Calculated properties

Within LAK on r2SCAN geometries, an O atom (bonded to 1 Ga and 2 Zn; 3.63 Å from the defect) at an O vacancy holding two H (charge +2; as one H on metal and a hydroxyl; the missing O was bonded to 3 In and 1 Zn; nearest metals In at 2.1 Å, In at 2.1 Å, In at 2.6 Å, Zn at 2.7 Å and Ga at 3.2 Å) in a-InGaZnO4 obtained at a quenching rate of 3 K ps⁻¹ (remark: such values missed their lab check; a learned potential made the glass) is found to have an electric quadrupole coupling constant C_Q of the O-17 nucleus of 4.64 MHz. Within HSE06 on r2SCAN geometries, an O atom (bonded to 4 In; 3.21 Å from the defect) at interstitial H (charge -1; as H on metal; nearest metals In at 1.8 Å, In at 1.9 Å, In at 3.2 Å, In at 3.3 Å and In at 3.4 Å) in a-In2O3 (remark: such values missed their lab check; a learned potential made the glass; usually not the lowest form at this charge; includes a lasting rearrangement of the glass) is found to have an electric quadrupole coupling constant C_Q of the O-17 nucleus of -3.56 MHz.